DFT results

compound  symmetry  method  remark  result
CrPdNi4  F-43m  HSE06  not the ground state  formation enthalpy 0.02 eV atom⁻¹
Cd2Si2As3N  C2  r2SCAN  -  V/N 20.3 A^3/atom